DFT results

Within RPBE//rev-vdW-DF2, HI adsorbed on Ru(0001) precovered with 1.3 dmbd per nm² (1.59 nm² cell, dmbd: 2,3-dimethylbutadiene) (remark: the same calculation in rev-vdW-DF2 missed its lab check on clean surfaces) is found to have an adsorption energy (negative if bound) of 0.03 eV.
Within rev-vdW-DF2, IrCl(CO)3 on CH3/Ir(111) at a precoverage of 5.8 CH3/nm² (surface cell area 1.03 nm²) (remark: this method missed its lab check on clean surfaces; an adsorbed state may be short-lived) is found to have an adsorption energy (negative if bound) of -2.29 eV.
Within r²SCAN+rVV10//rev-vdW-DF2, Mo(acac)3 adsorbed on Mo(110) precovered with 4.6 CH3 per nm² (1.75 nm² cell, acac: acetylacetonate) (remark: the same calculation in rev-vdW-DF2 missed its lab check on clean surfaces) is found to have an adsorption energy (negative if bound) of -3.52 eV and a change in adsorption energy from the clean surface (positive if weaker) of 3.76 eV.
Within rev-vdW-DF2//r²SCAN+rVV10, H2 on a GaN(0001) slab with OH on three out of four top Ga atoms and H2O on the others (molecular adsorption, coverage 0.95 nm⁻²) (remark: not checked against measurements; the slab has an unscreened polarization field; the surface is metastable, as it has a lower form) is found to have an adsorption energy (negative if bound) of -0.07 eV.
Within r²SCAN+rVV10//rev-vdW-DF2, Si3H8 adsorbed on Ni/Si-terminated NiSi(111) precovered with 1.3 iPr-amd per nm² (1.54 nm² cell, iPr-amd: N,N'-diisopropylacetamidinate) (remark: the same calculation in rev-vdW-DF2 missed its lab check on clean surfaces; an adsorbed state may be short-lived; only a state on top of the layer, and a chemisorbed one may have been missed; it may split as it lands) is found to have an adsorption energy (negative if bound) of -0.50 eV.